First-principles data

formula & space group & system & theory & remark & result \\
\hline
amorphous SiO₂ with 4.1×10¹⁴ OH/cm² & - & reaction O-H* + WCl5 → O-WCl4* + HCl at a full inhibitor layer of (dimethylamino)trimethylsilane (bound by SiMe3(NMe2) + H* → SiC3H9* + C2H7N; 2.8 per nm²), cell footprint 1.45 nm², gas pressure set to 10 Pa & transition-state theory on rev-vdW-DF2//r2SCAN+rVV10 & not checked against measurements; one patch of a glass that a learned potential made; the slab has a lower form; with estimated vibrations & log10(net TOF / s⁻¹) at 250 °C, without competing reactions -18.4; log10(net TOF / s⁻¹) at 400 °C, without competing reactions -14.4; log10(net TOF / s⁻¹) at 550 °C, without competing reactions -11.8 \\
gaseous Te(iPr)2⁻ & - & doublet, in loosely held pieces, anion of: diisopropyltellurium & ωB97X-D3(BJ) & the ion is at best metastable & Hirshfeld charge on Te -0.58 e; Hirshfeld spin density on Te 0.02 \\
Nb₂O₅ (amorphous) & - & reaction Nb-O + H2O → Nb-OH + H-O of one molecule with one Nb-O bond, one typical bond, r = 1.91 Å, θ(Nb–O–Nb) = 151°, nearest neighbors of attacked Nb: 5 O, of leaving O: 2 Nb & transition-state theory on r2SCAN+rVV10 & not checked against measurements; a learned potential made the glass; other bonds change too; the search is unsure in glasses with a metal; includes the molecule's move from another atom, where it may react more easily; the attacked bond doesn't fully break; no tunnelling or back reaction & log₁₀ of the elementary-step rate constant in s⁻¹ once the molecule has reached the bond, at 400 °C 2.5; log₁₀ of the elementary-step rate constant in s⁻¹ once the molecule has reached the bond, at 900 °C 6.9 \\
gaseous InBr3(NHMe2) & - & name: tribromo(dimethylamine)indium & ωB97M-V//ωB97X-D3(BJ) & - & cation ΔE_relax (neutral geometry → loosely bound fragments) -0.97 eV; energy change of the anion on relaxation from the neutral geometry -1.32 eV \\
the reaction Si3H8* + F* → SiH3SiH2SiH2* + HF* on Ru/Si-terminated CsCl-type RuSi(110) & - & - & optB88-vdW//rev-vdW-DF2 & the same calculation in rev-vdW-DF2 missed its lab check; an adsorbate has partly split; a lower minimum lies just before the saddle & activation barrier with respect to the separately adsorbed reactants 1.46 eV \\
aluminium nitride & - & Sb_N, lowest-energy structure taken separately for each charge & HSE06 & not checked against measurements & (+2/+1) defect level above the top of the valence band 1.38 eV; pressure coefficient of ε(+2/+1) − EV 7 meV/GPa; d(EC − ET)/dp, +2/+1 level 37 meV/GPa \\
homoepitaxial Mo adatom at a close-packed step of Mo(110), Bi solute atoms sitting in every other site of the step edge & - & - & transition-state theory on r2SCAN+rVV10 & this method missed its lab check on barriers; the adatom is metastable, as it's lower once it enters or rearranges the surface; the slab's magnetism may be an artefact; the added element's arrangement is assumed; the prefactor is assumed, and may be tenfold off & step-down rate per path via exchange with a step-edge atom at 25 °C 180000 s⁻¹; step-down rate per path via exchange with a step-edge atom at 100 °C 4.8e+06 s⁻¹; step-down rate per path via exchange with a step-edge atom at 250 °C 1.9e+08 s⁻¹; step-down rate per path via exchange with a step-edge atom at 400 °C 1.5e+09 s⁻¹ \\
Hf₂Si₂O₅N₂ (amorphous) & - & reaction Hf-N + HF → Hf-F + H-N of one molecule with one Hf-N bond, for cleavage of one representative 2 Å bond between the attacked Hf, bound to 5 O and 1 N, and the leaving N, bridging 2 Si and 1 Hf at 100° and 139° to the bond & r2SCAN+rVV10 & this method missed its lab check on reaction energies; a learned potential made the glass; other bonds change too; the search is unsure in glasses with a metal; the molecule splits at another bond first; the attacked bond doesn't fully break & net reaction energy E_rxn (reference: molecule in vacuum and empty glass matrix, negative values favorable) -0.68 eV \\
wurtzite ZnO, 180° domain wall, (112̄0) wall plane & - & armchair IDB, +3% biaxial strain in the c-plane & r2SCAN+rVV10 & not checked against measurements; small changes of the gap are unreliable & calculated band-gap energy (of a single domain, on the supercell's k-mesh) 1.24 eV; calculated band-gap energy (with the walls, on the supercell's k-mesh) 1.23 eV; E_VBM − E_VBM(single domain) 0.02 eV; CBM shift with respect to the single domain 0.01 eV \\
surface formed by adsorbing HCl on bare InP(110) at an areal density of 0.7 nm⁻² & - & removal of one surface atom as InCl(g), 1.47 nm² surface cell & HSE06//r2SCAN+rVV10 & not checked against measurements; an upper bound & lowest-energy removal cost among the sites examined, any ligands taken off the surface 2.53 eV \\
surface reaction Al(CH₃)F_ads → AlF_ads + CH₃_ads at the Al/Ni-terminated (110) surface of NiAl & - & - & optB88-vdW//rev-vdW-DF2 & this method puts whole depositions too far uphill & ΔE of reaction with adsorbates at infinite separation 0.87 eV \\
rutile germanium oxide & P4₂/mnm & Si_Ge-V_O complex, charge 0, atom: Ge with 5 O at 1.90 to 1.95 Å, 1.7 Å from the defect & r2SCAN & the vacancy's electrons may be shared out unevenly & ground-state Bader charge of Ge 1.98 e; shift in the QTAIM atomic charge of Ge from its value in the defect-free crystal -0.60 e \\